Task: estimate the DFT-r2SCAN result for interstitial Ga in Ti2CN (I41/amd) (an ordered alloy) (remark: not checked against measurements; it pushes an atom of N off its site).
Answer: solution energy (against bulk Ga) 8.99 eV

Task: estimate the PBE0-D3(BJ) on r2SCAN+rVV10 geometries result for one Kr atom in a-MgSiO$_3$ (lowest-energy site in one cell, centered 2.3 Å from the nearest atom of the pristine glass, shortest contact Kr–O 2.71 Å) (remark: not checked against measurements; a learned potential made the glass).
Answer: solution energy (from the free gas, negative if bound) 1.08 eV

Q: What does PBEsol on r2SCAN geometries give for interstitial Sn in TiSi2 (Cmcm) (remark: not checked against measurements; it pushes an atom of Si off its site)?
A: The solution energy (against bulk Sn) is 5.87 eV.

Q: What does PBEsol on rescaled r2SCAN geometries give for the V_Al–Ar complex in Ru$_2$Al$_3$ (No. 139) (lowest of the inequivalent Al sites, Ar coordinated by 5 Ru and 9 Al, vacancy formation included, Ar from Ar gas, removed Al referenced to the pure element) (remark: not checked against measurements)?
A: The solution energy (without zero-point energy) is 8.17 eV and the solution energy (with zero-point energy from r2SCAN) is 8.21 eV.

Task: estimate the DFT-r2SCAN result for zirconium incorporated on the tantalum sublattice (ZrTa) in TaSi$_2$ (No. 180) (remark: not checked against measurements).
Answer: solution energy (against bulk Zr and bulk Ta) -0.08 eV

Task: estimate the HSE06 on r2SCAN geometries result for a single interstitial Ag atom in a-HfSiO$_4$ (charge state 0, averaged over the lowest-energy site in each cell) (remark: not checked against measurements; a learned potential made the glass; an electronic state is unsure).
Answer: solution energy (against a free Ag atom) -0.19 eV

Task: estimate the r2SCAN+rVV10 on r2SCAN geometries result for an extra La atom in amorphous Na2Si2O5 (charge +3, Fermi level at mid-gap, mean over cells' lowest sites) (remark: not checked against measurements; a learned potential made the glass).
Answer: solution energy (against bulk La) -4.75 eV and solution energy (against a free La atom) -8.96 eV

Task: estimate the RPBE on r2SCAN geometries result for Ru on Ti's site in TiSi (Pnma) (rich limits set by the pure elements or spontaneous vacancies, ignoring other compounds) (remark: not checked against measurements).
Answer: solution energy (Ti-rich, Ru from bulk Ru) 1.41 eV and solution energy (Si-rich, Ru from bulk Ru) -0.06 eV

Q: What does DFT-r2SCAN give for Mn on O's site in IrO2 (P42/mnm) (remark: not checked against measurements)?
A: The solution energy (against bulk Mn and O2) is 3.73 eV.

Q: What does optB86b-vdW on r2SCAN geometries give for gallium incorporated on the osmium sublattice (GaOs) in OsAl (No. 221) (chemical potentials bounded by the elemental phases or spontaneous vacancy formation, competing compounds not considered) (remark: not checked against measurements)?
A: The solution energy (Os-rich, Ga from bulk Ga) is 0.45 eV and the solution energy (Al-rich, Ga from bulk Ga) is -0.28 eV.

Q: What does optB86b-vdW on r2SCAN geometries give for beryllium incorporated on the tantalum sublattice (BeTa) in TaN (No. 189) (most favorable crystallographically distinct site, rich conditions limited only by the pure elements or spontaneous vacancies, no other intermetallics or compounds included) (remark: not checked against measurements; may not be converged with the cell's size)?
A: The solution energy (Ta-rich, Be from bulk Be) is 2.06 eV and the solution energy (N-rich, Be from bulk Be) is -0.62 eV.

Q: What does optB86b-vdW on r2SCAN geometries give for silver incorporated on the niobium sublattice (AgNb) in NbSi$_2$ (No. 180) (remark: not checked against measurements)?
A: The solution energy (against bulk Ag and bulk Nb) is 3.65 eV.